Simulation summary

## SiOCH, modeled as methylated amorphous SiO2 with 2.8 Si-CH3 and 1.4 OH per nm², trimethoxy(propyl)silane adsorbed, 1.45 nm² cell
r2SCAN+rVV10 results
remark: not checked against measurements; one patch of a glass that a learned potential made; the slab may have a lower form
E_ads of the molecule (negative = bound): -1.00 eV